Simulation summary

When AgCo2Cu (P3m1) is calculated with r2SCAN meta-GGA, the lattice constant a is 2.619 Å and the lattice constant c is 25.66 Å. When a Sn dopant on a Ta site in S2Ta (R-3m) (substituted fraction x = 1/8) is calculated with r2SCAN+rVV10, the lattice constant a is 3.445 Å, the lattice constant c is 35.74 Å, the mean distance from the doped site to its 6 nearest neighbours is 2.541 Å and the change in volume per atom is 3.466 %. We ran r2SCAN meta-GGA on a N dopant on an O site in BiCaIO2 (Cmcm) (substituted fraction x = 1/12) and found that its lattice constant a is 5.783 Å, its lattice constant b is 13.25 Å, its lattice constant c is 5.702 Å, its mean distance from the doped site to its 4 nearest neighbours is 2.327 Å and its change in volume per atom is 0.552 %. We ran r2SCAN meta-GGA on Ga substituting for Hg in MgCdHg2Te4 (I-42m) (1 in 8) and found that its lattice constant a is 6.570 Å, its lattice constant c is 12.94 Å, its mean distance from the doped site to its 4 nearest neighbours is 2.705 Å and its change in volume per atom is -0.236 %. We ran r2SCAN meta-GGA on a N dopant on an O site (site 1 of 3) in MgO3Zn2 (Cc) (substituted fraction x = 1/18) and found that its lattice constant a is 5.556 Å, its lattice constant b is 9.690 Å, its lattice constant c is 5.609 Å, its mean distance from the doped site to its 4 nearest neighbours is 1.991 Å and its change in volume per atom is 0.358 %. When AsAuPd5 (P4/mmm) is calculated with r2SCAN meta-GGA, the lattice constant a is 4.001 Å, the lattice constant c is 7.007 Å, the density is 11.90 g/cm³, the mean distance to the nearest neighbour is 2.583 Å and the mean distance from As to its 8 nearest neighbours is 2.485 Å. We ran HSE06 hybrid DFT on an Al dopant on a Be site in BeF4Sr (P2_1/c) (substituted fraction x = 1/8) and found that its lattice constant a is 5.435 Å, its lattice constant b is 8.248 Å, its lattice constant c is 8.656 Å, its mean distance from the doped site to its 4 nearest neighbours is 1.771 Å and its change in volume per atom is 2.384 %. When a Cd dopant on an In site in InNa2O4Rh (P2/m) (substituted fraction x = 1/4) is calculated with r2SCAN meta-GGA, the lattice constant a is 5.499 Å, the lattice constant b is 3.178 Å, the lattice constant c is 5.626 Å, the mean distance from the doped site to its 6 nearest neighbours is 2.281 Å and the change in volume per atom is 0.508 %. When V4NiGaC2 (P-6m2) is calculated with r2SCAN meta-GGA, the lattice constant a is 2.882 Å and the lattice constant c is 12.55 Å. We ran r2SCAN meta-GGA on BNi (C2/c) and found that its lattice constant a is 4.155 Å, its lattice constant b is 4.156 Å and its lattice constant c is 7.618 Å. When a Rb dopant on a Ba site in BaBiHK2 (P2/m) (substituted fraction x = 1/6) is calculated with r2SCAN meta-GGA, the lattice constant a is 5.306 Å, the lattice constant b is 5.311 Å, the lattice constant c is 5.803 Å, the mean distance from the doped site to its 2 nearest neighbours is 3.125 Å and the change in volume per atom is 0.833 %. We ran r2SCAN meta-GGA on P substituting for S (next to 4 Cd) in CdZnS2 (Pmm2) (1 in 12) and found that its lattice constant a is 3.924 Å, its lattice constant b is 12.14 Å, its lattice constant c is 5.619 Å, its mean distance from the doped site to its 4 nearest neighbours is 2.497 Å and its change in volume per atom is 0.000 %.